With HSE06-D3(BJ)//r2SCAN+rVV10, we obtain for the etch reaction CrF3(s) + 2 CH4(g) → CrF(CH3)2(g) + 2 HF(g) of CrF₃ (bulk) (R-3c) (remark: only r2SCAN+rVV10 has a lab check's verdict) an overall ΔE per removed atom of 6.39 eV. Calculations on an O atom (bonded to 1 In and 3 Zn; 2.97 Å from the defect) at an O vacancy holding two H (charge +2; as one H on metal and a hydroxyl; the missing O was bonded to 4 Zn; nearest metals Zn at 1.9 Å, Zn at 2.0 Å, Zn at 2.2 Å, Zn at 2.4 Å and Zn at 2.7 Å) in amorphous In-Zn oxide (In:Zn = 1:5) with HSE06 on r2SCAN geometries (remark: such values missed their lab check; a learned potential made the glass; the sign means little, as η is near 1) yield a ¹⁷O QCC (C_Q) of -2.40 MHz. With DFT-r2SCAN, we obtain for C-substituted o-HfO₂ (Pca2₁, polar) with C on 1.56% of anion sites and compensating vacancies on 1.56% of O sites (mechanically free, Hf₃₂CO₆₂ cell, homogeneous polarization reversal along the pathway through the tetragonal polymorph) (remark: not checked against measurements) a switching barrier E_b of 51.7 meV per formula unit, a relative energy of the reversed state (initial state = 0, dopants not redistributed) of 0.0 meV per formula unit and a P_s = ΔP/2 along the c axis of 46.2 μC/cm2. With ωB97M-V//ωB97X-D3(BJ), we obtain for the gas-phase dissociation CrCp(CO)2(NO)⁻ → Cr(CO)2(NO)⁻ + Cp (remark: not checked against measurements; the double hybrid and the other functionals disagree; spin-contaminated) an energy of dissociation at 0 K of 3.57 eV. Calculations on an O atom (bonded to 1 Ga and 3 Zn; 3.36 Å from the defect) at an O vacancy (charge +2; the missing O was bonded to 4 Zn; nearest metals Zn at 2.4 Å, Zn at 2.8 Å, Zn at 3.0 Å, Zn at 3.1 Å and Ga at 3.6 Å) in amorphous InGaZnO_x (In/Ga/Zn molar ratio 1/3/6) with HSE06 on r2SCAN geometries (remark: such values missed their lab check; a learned potential made the glass; includes a lasting rearrangement of the glass) yield a ¹⁷O QCC (C_Q) of 3.04 MHz. Calculations on the gas-phase ligand exchange SiH3N(CH3)2 + SiF4 → SiH2FN(CH3)2 + SiHF3 with PBE0-D3(BJ)//ωB97X-D3(BJ) (remark: not checked against measurements) yield an enthalpy of activation at 298 K (singlet pathway, from separated reactants) of 123.9 kJ/mol. Calculations on Hf diffusing by the vacancy mechanism in TiC (titanium carbide) (Fm3̄m) (at a Ti lattice site with a paired Ti vacancy, rich limits bounded by the pure elements or by spontaneously forming vacancies, no competing compounds included) with PBEsol on r2SCAN geometries (remark: the same calculation in r2SCAN missed its lab check; a lower path may be missing; diffusion in real samples may be far faster) yield a Q with thermal equilibrium vacancies (Ti-rich limit) of 10.83 eV and a Q with thermal equilibrium vacancies (C-rich limit) of 10.16 eV. Calculations on a Ga atom (in C2H6Ga; bonded to 2 C, and to Br of the surface) of reacted GaMe3 (split into C2H6BrGa (with Br from the slab, with no bond to the surface) and CH3 (on Si)) on Si(100)-(2×1) with two Br atoms per dimer, one at each end (surface coverage 0.85 nm⁻²) with PBEsol ΔSCF on r2SCAN+rVV10 geometries (remark: its lab check passed, but had no case like this; its calibration, in a metal, may not carry over; other products may be lower) yield a binding energy E_b of the gallium 2p3/2 level with respect to the vacuum level of the surface without adsorbates (calibrated to one measured line) of 1122.82 eV. Calculations on an N vacancy near the interface of HfO2 on GaN(0001) (1.5 Å into the GaN from interface 1, the Ga face, (0001), of GaN against HfO2, at a site bonded to 4 Ga) with DFT-HSE06 (remark: one site in one model; one charge is only metastable; the defect moves or rebonds away from this site; includes a wider rearrangement of the stack; this method missed its lab check; includes rebonding) yield an offset ΔQ of the potential energy minima in the configuration coordinate diagram, +1/-1 of 24.1 amu^½ Å. With r2SCAN with HSE06 band edges, we obtain for interstitial Ar in GaAl7N8 (Cm) (an ordered alloy) (remark: the carriers may be the host's own; a lower state may be missing; a further charge may be stable) a lowest charge state that is stable of 0.00 e. With DFT-r2SCAN, we obtain for a complex of Si on a lattice site and the Li interstitial in α-germanium (at the measured lattice, charge +1, atom: Li with 9 Ge at 2.53 to 2.85 Å and 1 Si at 2.86 Å, part of the defect) a ground-state Bader charge of Li of 0.84 e. Calculations on an H atom (neighbours Ga at 1.60 Å (which has 3 O); nearest O at 2.56 and 2.64 Å) at an O vacancy holding two H (charge +2; as one H on metal and a hydroxyl; the missing O was bonded to 3 Ga; nearest metals Ga at 1.9 Å, Ga at 2.3 Å, Ga at 2.5 Å, Ga at 2.7 Å and Ga at 2.9 Å) in non-crystalline Ga₂O₃ with DFT-r2SCAN (remark: such values missed their lab check, which had only other elements; a learned potential made the glass) yield a ²H quadrupole coupling C_Q (eQV_zz/h) of 0.065 MHz and an electric field gradient asymmetry parameter of 0.04. With ωB97M-V//r2SCAN+rVV10, we obtain for the etch step (*O)3Si(OH) + HF(g) → (*O)2SiF(OH) + *OH (HF breaking the Si-O back bond, with a neighbouring group of the surface as the proton's relay) on amorphous SiO2 with 4.1 OH per nm² (at a site where one Si atom starts bonded to O at 1.60, O at 1.63, O at 1.64, O at 1.64 Å, 1.45 nm² cell) (remark: not checked against measurements; one patch of a glass that a learned potential made; one site of one small amorphous model; the surface is metastable, as it has a lower form) an E(product) − E(separated reactants) of 0.10 eV and an energy change of reaction from isolated reactants to product, best site found of -1.64 eV. With r2SCAN-D4/SMD//B3LYP-D4, we obtain for the wet-etch step in which aqueous OH⁻ breaks the Ge-Si bond of the SiGe cluster model Ge(SiH₃)(OH)₂-SiH₃ (2 extra explicit H2O, [etchant] = 1 M, associative pathway) (remark: this method missed its lab check) a Gibbs energy ΔG of the post-reactive complex relative to the reactants at infinite separation (25 °C) of -29.0 kJ/mol. Calculations on H interstitial near the 4H-SiC(112̄0)/nitrided SiO₂ interface (2.3 Å into the amorphous SiO2 from interface 1, bonded to 1 N at charge +1, bonded to 1 Si at charge -1, Fermi level at the VBM of 4H-SiC, against H2 molecules) with DFT-HSE06 (remark: one site in one model; not checked against measurements) yield a formation energy of the defect with charge q = 0 of 2.58 eV. With r2SCAN ΔSCF on r2SCAN+rVV10 geometries, we obtain for a C atom (in C7H11NZr; bonded to 3 H and N; one of 2 alike) of the adsorbed product of the step O-H* + O-Zr(C5H5)(NMe2)2* → (O)2Zr(C5H5)(NMe2)* + HNMe2 (earlier: ZrCp(NMe2)3 binds at O-H and loses NMe2 as HNMe2) on hydroxylated monoclinic HfO2(-111), with 2.3 terminal OH and 2.3 bridging OH per nm² (coverage 0.76 per nm²) (remark: its lab check passed, but had no case like this; the product may have lower forms) a binding energy E_b of the carbon 1s level with respect to the vacuum level of the surface without adsorbates (calibrated to one measured line) of 290.34 eV. With HSE06 ΔSCF on r2SCAN geometries, we obtain for the O atom (of those within 4 Å) whose 1s level changes most at an O vacancy (charge +2) in amorphous Ga-Zn oxide (Ga:Zn = 1:2) (remark: not checked against measurements; a learned potential made the glass; without the cell's charged background, about 0.2 eV higher per unit of positive charge; most sites include a lasting rearrangement of the glass) an O 1s BE shift vs. the defect-free film's O mean (average of 31 sites) of 0.35 eV, a shift in O 1s core-electron binding energy (ΔCEBE) from the O average of the film without defects, minimum of 31 sites of -1.02 eV, a maximum ΔE_B(O 1s) over 31 sites, referenced to the mean for O in the defect-free film of 1.33 eV, an average O 1s binding energy of the 5 sites bonded to 2 Ga and 1 Zn minus the average for O in the defect-free film of 0.62 eV, an average O 1s binding energy of the 4 sites bonded to 2 Ga and 2 Zn minus the average for O in the defect-free film of 0.69 eV and an average O 1s binding energy of the 6 sites bonded to 1 Ga and 2 Zn minus the average for O in the defect-free film of 0.16 eV. Calculations on the reaction Si2H5* → SiH2* + SiH3* (decomposition of an adsorbed fragment; the group's SiH3 moves to a surface Ge atom that is three or more bonds from its site, and its Si atom bonds to a surface Ge atom that is two bonds from its site) at the two atoms of one dimer (Ge-Si2H5 and Ge-H) on otherwise clean Si(001)-(2×1) with a Ge top layer (2.36 nm² supercell) with HSE06-D3(BJ)//r2SCAN+rVV10 (remark: not checked against measurements; the reference surface relaxed to a lower form) yield a reaction energy into the product at the optimal site identified of -0.40 eV. Calculations on an O atom (neighbours Ga at 1.93 Å (which has 4 O), Zn at 1.97 Å (4 O), Ga at 2.00 Å (4 O), In at 2.21 Å (5 O); 2.47 Å from the defect) at an O vacancy (charge +2; the missing O was bonded to 2 In, 1 Ga and 1 Zn; nearest metals Ga at 2.0 Å, In at 2.1 Å, Zn at 2.2 Å, In at 2.2 Å and In at 3.4 Å) in amorphous InGaZnO_x (In/Ga/Zn molar ratio 3/2/1) (broadened by 1 eV, energy scale aligned to the experimental peak of ZnO) with r2SCAN with a full core hole (remark: not checked against measurements; a learned potential made the glass) yield an O K-edge peak absorption cross section (single peak) of 1.50 Mb. With DFT-r2SCAN, we obtain for a single interstitial Ga atom in a-Y₂O₃ (in the 0 charge state, mean over the most stable site of each cell) (remark: this method missed its lab check; a learned potential made the glass) a distance from Ga to its nearest neighbor of 1.96 Å. Calculations on the gas-phase dissociative electron attachment e⁻ + TiCl3(NMe2) → TiCl3 + NMe2⁻ with CCSD(T)//ωB97X-D3(BJ) (remark: not checked against measurements; some of this molecule's thresholds have a large triples correction) yield a minimum energy thermochemically required for the reaction at 0 K of 2.92 eV. With DFT-HSE06, we obtain for a complex of a Mg-for-Si substitution and a S-for-C substitution in 4H-silicon carbide (lowest-energy structure taken separately for each charge) (remark: not checked against measurements) a lowest eigenvalue of the elastic dipole tensor in charge state +1, with the Fermi level at the VBM (positive for lattice expansion) of 14.1 eV, a middle eigenvalue of the elastic dipole tensor, charge state +1, E_F at the valence band maximum (positive for lattice expansion) of 23.5 eV and a P_max(q = +1, E_F = E_VBM), largest eigenvalue of the elastic dipole tensor (positive = expansion) of 29.3 eV. Calculations on Cd on Ti's site in tetragonal SrTiO3 (I4/mcm) (charge -1, spin 1/2, about C1 symmetry, nucleus: O with 1 Ti at 1.81 Å, 1 Cd at 2.14 Å and 4 Sr at 2.58 to 3.04 Å, 5.01 Å from the atom with the most spin) with PBEsol on HSE06 geometries (remark: this charge is never the stable one; some of the distortion may be the host's own) yield a ¹⁷O A_iso of -5.09 MHz, a uniaxial hyperfine constant b of the oxygen-17 nucleus (A∥ = a + 2b) of -3.58 MHz, an electric quadrupole interaction constant eQV_zz/h of O-17 of -1.65 MHz and a spin density integrated over the atom's Voronoi cell of 0.021 electrons. Calculations on an O atom (neighbours In at 2.05 Å (which has 5 O), In at 2.06 Å (5 O), In at 2.16 Å (6 O); 2.6 Å from the defect) at an O vacancy (charge +2; the missing O was bonded to 4 In; nearest metals In at 2.3 Å, In at 2.4 Å, In at 2.5 Å, In at 2.8 Å and In at 3.0 Å) in amorphous In-Ga oxide (In:Ga = 2:1) with DFT-r2SCAN (remark: such values missed their lab check; a learned potential made the glass) yield a ¹⁷O QCC (C_Q) of 4.30 MHz and an electric field gradient asymmetry parameter of 0.71. Calculations on a surface Zn atom (bonded to 2 O and F, and to Cl of the adsorbate; 1.2 Å below the adsorbate-free surface's top heavy atom) beside reacted SiH2Cl2 (split into ClFH2Si (with F from the slab, with no bond to the surface) and Cl (on Zn)) on fluorinated wurtzite ZnO(101̄0) with 11.9 F per nm² (surface coverage 0.75 nm⁻²) with r2SCAN ΔSCF on r2SCAN+rVV10 geometries (remark: its lab check passed, but had no case like this; the surface is metastable, as it has a lower form; its calibration, in a metal, may not carry over; other products may be lower) yield a binding energy E_b of the zinc 2p3/2 level with respect to the vacuum level of the surface without adsorbates (calibrated to one measured line) of 1028.25 eV. Calculations on the aqueous cleavage of the Si-Si bond of SiH(OSiH3)2-SiH3 (a cluster model of silicon's native oxide) by water (helped by H3PO4) (3 extra explicit H2O, [etchant] = 1 M, associative pathway) with LC-ωPBE-D3(BJ)/SMD//B3LYP-D4 (remark: this method missed its lab check; the change with temperature is unreliable) yield a log10(k_Eyring/s⁻¹) per bond at 80 °C with 1 mol/L etchant of -6.5 and a log10(k_Eyring/s⁻¹) per bond at 160 °C with 1 mol/L etchant of -4.9. Calculations on a free-standing 0.46 nm thick (0001) film of Ti (P63/mmc) (2 atomic layers, 300 K, current along [1-100]) with PBEsol on rescaled r2SCAN geometries (remark: not checked against measurements) yield a ballistic conductance normalised to width of 8.58 G₀/nm, a conductance per unit cross-section in the ballistic limit of 1.45 ×10¹⁵ S/m², a ratio of ballistic conductance per cross-sectional area to that of the bulk of 2.30, a σ/σ_bulk in the constant relaxation time approximation with τ = τ_bulk of 1.62 and a proportion of the ballistic conductance G_bal in the spin channel with the higher transmission of 50 %. Calculations on the transition state of the gas-phase protolysis Ru(CH3)Cp(CO)2 + HCOOH → Ru(HCOO)Cp(CO)2 + CH4 (singlet PES, step 1/2) with ωB97X-D3(BJ) yield a H-C bond distance (bond that forms during the reaction) of 1.27 Å and a Mayer bond order (MBO) of the H–C bond created during the reaction of 0.52. Calculations on decohesion at a (111) layer of sulfur atoms substituting for silicon in CoSi₂ (cobalt disilicide) (Fm3̄m) (fluorite prototype, 2.05 S/nm² or 1 per 4 primitive cells in the plane, uncharged cell, cleavage between planes with d = 1.53 Å, Si outermost on both fracture surfaces) with DFT-r2SCAN yield a cohesive stress at a rigid separation of 0.25 Å of 24.2 GPa, a cohesive stress at a rigid separation of 0.4 Å of 26.5 GPa, a cohesive stress at a rigid separation of 0.45 Å of 26.5 GPa, a cohesive stress at a rigid separation of 0.65 Å of 24.0 GPa, a cohesive stress at a rigid separation of 0.9 Å of 18.1 GPa and a cohesive stress at a rigid separation of 1.4 Å of 5.96 GPa. With DFT-r2SCAN, we obtain for Na on Mg's site next to Ti on Mg's site in MgO (Fm-3m) (in its lowest form at each charge) (remark: not checked against measurements) a lowest eigenvalue of the elastic dipole tensor in charge state +1, with the Fermi level at the VBM (positive for lattice expansion) of 4.5 eV, a middle eigenvalue of the elastic dipole tensor, charge state +1, E_F at the valence band maximum (positive for lattice expansion) of 6.4 eV and a P_max(q = +1, E_F = E_VBM), largest eigenvalue of the elastic dipole tensor (positive = expansion) of 6.5 eV. With LAK on r2SCAN geometries, we obtain for an In atom (bonded to 6 O; 3.48 Å from the defect) at interstitial H (charge -1; as H on metal; nearest metals In at 1.8 Å, In at 2.0 Å, In at 3.1 Å, In at 3.2 Å and In at 3.2 Å) in non-crystalline In₂O₃ (remark: such values missed their lab check, which had only other elements; a learned potential made the glass; usually not the lowest form at this charge) a C_Q (e²qQ/h) of ¹¹⁵In of 165 MHz. With RPBE//rev-vdW-DF2, we obtain for fluorine-assisted abstraction Si₂H₆* + F* → SiH₃SiH₂* + HF* on Mo(321) precovered with 10.8 F per nm² (supercell area of 1.11 nm²) (remark: an adsorbed state may be short-lived; the barrier may be far too high, as the path may not begin at the reactant's lowest pose) a reverse activation energy relative to the separately adsorbed products of 1.70 eV.